formula	system	method	remark	result
a free-standing (0001) film of 2 cation layers cut from wurtzite (P63mc) AlN	2×2 cell, with 3 × (F⁻ added on the positive face and H⁺ added on the negative face) per 33 Å² cell	one-shot HSE06 on r²SCAN+rVV10 orbitals and geometries	not checked against measurements; sensitive to the arrangement of H; the k-mesh can miss a band edge	ionization potential of the positively poled surface 9.30 eV; ionization potential (IP) of the negative polar face 4.89 eV; χ (P⁺ surface) 5.28 eV; electron affinity χ of the negatively poled surface 0.87 eV; theoretical band gap Eg (counting any surface states) 4.0 eV
a free-standing (111) film of 5 cation layers cut from polar orthorhombic (Pca21) Hf0.5Zr0.5O2	polar axis c, Hf and Zr in alternate planes, 1×2 cell, with 3 × (OH⁻ added on the positive face and H⁺ added on the negative face) per 91 Å² cell	one-shot HSE06 on r²SCAN+rVV10 orbitals and geometries	this method missed its lab check; sensitive to the arrangement of H; the k-mesh can miss a band edge	IE from the bulk valence band edge (P⁺ face) 7.35 eV; ionisation energy from the bulk band edge (polarisation's negative face) 6.56 eV
a free-standing (01-11) film of 6 cation layers cut from hexagonal (P-3m1) La2O3	indexed on a 3.9 × 3.9 × 6.1 Å cell, 2×1 cell, with 1 NH3 taken up on each face per 55 Å² cell	r²SCAN+rVV10	the same calculation in HSE06 missed its lab check; sensitive to the arrangement of H; the k-mesh can miss a band edge	ionization energy from the bulk VBM averaged over both surfaces 5.17 eV
M-phase (P21/c) ZrO2 (-111) film with 6 layers of metal ions and vacuum on both sides	bare	one-shot HSE06 on r²SCAN+rVV10 orbitals and geometries	not checked against measurements; the k-mesh can miss a band edge	IP (average of both sides) 7.59 eV; electron affinity averaged over both surfaces 2.52 eV; theoretical band gap Eg (counting any surface states) 5.1 eV
freestanding (011)-oriented HfO2 thin film 8 cation layers thick, cut from the ferroelectric orthorhombic Pca2_1 phase	polar axis c, at -1.5% biaxial strain, with 1 × (OH⁻ added on the positive face and H⁺ added on the negative face) per 36 Å² cell	one-shot HSE06 on r²SCAN+rVV10 orbitals and geometries	this method missed its lab check; sensitive to the arrangement of H; the k-mesh can miss a band edge	IE from the bulk valence band edge (P⁺ face) 8.08 eV; ionisation energy from the bulk band edge (polarisation's negative face) 7.12 eV
theta-Al2O3 (001) slab model (space group C2/m, 6 cation layers, no substrate)	indexed on a 11.8 × 2.9 × 5.6 Å cell, 2×1 cell, with 1 × (O replaced by 2 F) on each face per 34 Å² cell	r²SCAN+rVV10	not checked against measurements; the k-mesh can miss a band edge	IP (average of both sides) 7.25 eV; electron affinity averaged over both surfaces 3.33 eV; theoretical band gap Eg (counting any surface states) 3.9 eV
free-standing (100) film of 8 cation layers cut from body-centred tetragonal (P42/mnm) GaN	indexed on a 5.5 × 5.5 × 3.2 Å cell, bare	r²SCAN+rVV10	the same calculation in HSE06 missed its lab check; the k-mesh can miss a band edge	ionization energy from the bulk VBM averaged over both surfaces 5.94 eV
free-standing (100) film of 6 cation layers cut from body-centred tetragonal (P42/mnm) ZnO	indexed on a 5.5 × 5.5 × 3.3 Å cell, bare	r²SCAN+rVV10	the same calculation in HSE06 missed its lab check; the k-mesh can miss a band edge	ionization energy from the bulk VBM averaged over both surfaces 6.08 eV
unsupported slab model of β-Ga2O3(-201) built from 10 cation layers of the C2/m crystal	indexed on a 12.2 × 3.0 × 5.8 Å cell, bare	r²SCAN+rVV10	the same calculation in HSE06 missed its lab check; the k-mesh can miss a band edge	ionization energy from the bulk VBM averaged over both surfaces 8.37 eV
unsupported (100) thin film of brookite-phase TiO2 with 6 cation layers	indexed on a 9.2 × 5.4 × 5.1 Å cell, with 1 HCl taken up on each face per 28 Å² cell	HSE06 on r²SCAN+rVV10 geometries	this method missed its lab check; sensitive to the arrangement of H; the k-mesh can miss a band edge	ionization energy from the bulk VBM averaged over both surfaces 9.28 eV
free-standing GeO2(100) (α-PbO2-type parent phase, Pbcn, No. 60, thickness of 8 cation layers)	indexed on a 4.3 × 5.3 × 4.8 Å cell, bare	one-shot HSE06 on r²SCAN+rVV10 orbitals and geometries	this method missed its lab check; the k-mesh can miss a band edge	ionization energy from the bulk VBM averaged over both surfaces 10.09 eV